Computed values

crystal	space group	system	method	remark	E_form (EF at midgap) [eV]
BaB2Se6	Cmce	Ba vacancy, in the growth that favours it most	r²SCAN with HSE06 band edges	further charges may be stable	0.36